First-principles data

r²SCAN gives the (111) surface of Cu2NiAl (P4mm) (no spin) a surface energy σ of 1.79 J/m^2.

r²SCAN predicts that a (130) slab of AuZr2N (Cmcm) has a surface energy σ of 1.89 J/m^2.

r²SCAN gives the (30-1) surface of HfNb4C3NH (Cm) a surface energy σ of 1.80 J/m^2.

r²SCAN gives the (110) Sr$_2$LaTe$_3$ surface (I4/mmm) a surface energy σ of 0.37 J/m^2.

r²SCAN gives the (105) LiTa$_3$Os$_4$ surface (I4/mmm) a surface energy σ of 3.38 J/m^2.

r2SCAN+rVV10 gives the (11$\bar{2}$1) Ba$_2$La$_3$Pd$_9$P$_7$ surface (P$\bar{6}$) a surface energy σ of 1.11 J/m^2.

r²SCAN predicts that the (0001) surface of Hf4Ni3Pd9 (P-6m2) (no spin) has a surface energy σ of 1.72 J/m^2.

r2SCAN+rVV10 gives the (100) Ta$_2$FeCoGeSb surface (I2$_1$2$_1$2$_1$) (no spin) a surface energy σ of 2.87 J/m^2.

r2SCAN+rVV10 gives the (40$\bar{1}$) K$_{19}$BaO(CN$_2$)$_8$F$_3$ surface (Cm) a surface energy σ of 0.35 J/m^2.

r2SCAN+rVV10 gives the (0001) ordered WTe$_{1.5}$Se$_{0.5}$ surface (P6$_3$/mmc) a surface energy σ of 0.19 J/m^2.

r²SCAN predicts that the (001) Hf$_3$Ni$_4$Si$_4$ surface (Immm) (no spin) has a surface energy σ of 2.18 J/m^2.

r²SCAN predicts that the (10$\bar{1}$2) BaCa$_7$Mn$_{15}$BeP$_{16}$ surface (P3m1) (remark: may be polar) has a surface energy σ of 1.10 J/m^2.

r²SCAN gives the (12$\bar{3}$2) GdSi$_{62}$P surface (R3m) (remark: perhaps lowered by a distortion) a surface energy σ of 1.35 J/m^2.

r²SCAN predicts that the (101) ordered Sr$_3$Ge$_{0.75}$Si$_{0.25}$O$_2$ surface (P4$_2$/nmc) (remark: perhaps lowered by a distortion) has a surface energy σ of 0.77 J/m^2.

r²SCAN predicts that the (21$\bar{3}$1) RbCuAu$_4$ surface (P$\bar{6}$m2) has a surface energy σ of 0.72 J/m^2.

r²SCAN gives the (100) surface of Ca4Ti3O10 (Pmc21) a surface energy σ of 0.92 J/m^2.

r²SCAN gives the (11$\bar{2}$0) Sc$_3$BO$_2$ surface (P6$_3$/mmc) (remark: perhaps lowered by a distortion) a surface energy σ of 0.54 J/m^2.

r²SCAN predicts that the (111) surface of Sr3Sc2N4 (Pnna) has a surface energy σ of 0.99 J/m^2.

r²SCAN gives the (100) Zn$_{17}$Ti$_{15}$N$_{32}$ surface (P1) a surface energy σ of 1.50 J/m^2.

r2SCAN+rVV10 gives the (001) C$_{16}$H$_{19}$ surface (P$\bar{1}$) a surface energy σ of 0.05 J/m^2.

r²SCAN gives the (100) ordered Hg$_{0.5}$Cd$_{1.5}$Ta$_2$O$_7$ surface (Pmna) (remark: may be polar) a surface energy σ of 1.32 J/m^2.

r2SCAN+rVV10 gives the (103) surface of NaMg2InTe4 (I-42m) a surface energy σ of 0.49 J/m^2.

r2SCAN+rVV10 predicts that the (100) surface of GaOF (Pnma) has a surface energy σ of 0.71 J/m^2.

PBEsol gives the (0001) Zr$_5$As$_3$O surface (P6$_3$/mcm) a surface energy σ of 1.47 J/m^2.

r²SCAN predicts that the (0001) surface of rhombohedral K2Sn2O3 (R-3m) has a surface energy σ of 0.29 J/m^2.

r²SCAN gives the (10$\bar{1}$0) Zr$_3$CN$_2$ surface (P6$_3$/mmc) a surface energy σ of 2.04 J/m^2.

r²SCAN gives the (212) Ni$_4$Ga$_2$AlSi$_4$P surface (P$\bar{4}$2m) (no spin) a surface energy σ of 1.35 J/m^2.

r2SCAN+U predicts that the (350) MgNiIr$_5$CdB$_2$ surface (Cmmm) (no spin) has a surface energy σ of 2.03 J/m^2.

r2SCAN+rVV10 predicts that the (21-31) surface of Rh3Te8 (R-3) has a surface energy σ of 0.83 J/m^2.

r²SCAN predicts that the (010) Ba$_2$Au$_2$Si surface (Cmcm) has a surface energy σ of 0.25 J/m^2.

r²SCAN predicts that the (10-10) surface of Ti3SnC2 MAX phase (P63/mmc) has a surface energy σ of 1.86 J/m^2.

PBEsol predicts that the (103) La$_6$Cu$_5$Sb$_8$ surface (I$\bar{4}$) has a surface energy σ of 1.00 J/m^2.